Computed values

## NiZnP2S6 [Cc]
r2SCAN+rVV10 results
D_calc: 3.28 g/cm³
energy above the lowest-energy combination of other phases: 4 meV atom⁻¹
cohesive energy: 3.69 eV/atom

## Bi2Sr2O7 [Imma]
DFT-HSE06 results
computed energy band gap: 1.67 eV

## Al7Cu17Zr6 [Fm-3m]
DFT-r2SCAN results
computed energy band gap: 0.00 eV

## Ba4SrH4(CN2)3 [P4/mbm], gap: HSE06, wavelength: 589, thickness: 500
DFT-r2SCAN results
computed Kane energy E_P of the lowest direct interband transition: 0.00 eV

## AlGa2CaAs3 [R3m], (11-20) surface plane
DFT-r2SCAN results
remark: on (11−20), N next to Al and Ca, H to As
adsorption energy ΔE_ads of NH3 dissociated into neighboring fragments, calculated with r2SCAN: -1.39 eV

## ordered TiGe0.5Si1.5 [Amm2]
DFT-r2SCAN results
enthalpy of formation: -0.50 eV/atom

## CoNb2Si2 [Immm]
DFT-r2SCAN results
remark: the magnetic order is undecided
maximum local magnetic moment: 0.41 μ_B
saturation magnetization: 0.07 T
absolute value of the spin polarization at E_F: 22 %
energetic preference for ferromagnetism over the lowest-lying alternative ordering: 1 meV per magnetic atom

## Be4CdTe5 [I-4], hydrogen at an interstitial site
the study of a defect (r2SCAN+rVV10, against HSE06's band edges) results
E_f(defect) at E_F = (E_V + E_C)/2 for the most favorable chemical potentials: 1.67 eV

## HgAg2GeTe4 [I-4], (110) surface plane
the study of adsorption in HSE06 (starting from r2SCAN+rVV10's structures) results
HSE06-calculated oxygen adsorption energy ΔE_O: 1.75 eV
HSE06-calculated sulfur adsorption energy ΔE_S: 0.60 eV
ΔΔE_ads(O − S) from HSE06 hybrid DFT: 1.15 eV

## AlRe2Mo [Fm-3m], (311) surface plane
DFT-r2SCAN results
γ_surf: 3.09 J/m2

## La2BN3 [P21/c], (100) surface
DFT-r2SCAN results
γ_surf: 0.72 J/m2

## NiFeB2 [Amm2], (111) surface plane
DFT-r2SCAN results
γ_surf: 2.08 J/m2